Simulation summary

| crystal | symmetry | system | theory | remark | result |
|---|---|---|---|---|---|
| AlB3N4 | Pmm2 | at 4.5 GPa | B3LYP | - | calculated lowest direct band-gap energy E_dir 4.650 eV |
| Zr2CSn MAX phase | - | (0001)-plane biaxial strain: +1.5% | PBEsol | - | density of states N(E) averaged over approximately EF ± 0.2 eV 0.380 states/eV per atom; E_strain 5.763 meV/atom; direction-averaged in-plane stress σip (positive for tension) 3.668 GPa |
| SbBN2 | R3 | - | SCAN | - | calculated VBM–CBM gap 2.84 eV |
| cubic perovskite potassium magnesium hydride | - | (001)-plane biaxial strain: -0.75% | SevenNet-l3i5 (machine-learned potential) | - | softest optical mode frequency at q = 0 (negative if unstable) 174.5 cm-1 |
| Na4LiBr5 | I4/mmm | ε_[001] = +1%, uniaxial | PBE | - | average lateral strain -0.218 % |
| TaNb3V2N6 | P3m1 | (0001)-plane biaxial strain: -0.75% | SCAN | - | calculated VBM–CBM gap 0.00 eV |
| SnGeSiSe6 | P2 | - | PBEsol | - | calculated lowest direct band-gap energy E_dir 0.315 eV |
| Sr2HfSnO6 | P4/mcc | - | PBEsol | doubtful | directionally averaged hole effective mass (harmonic mean) 2.286 m0 |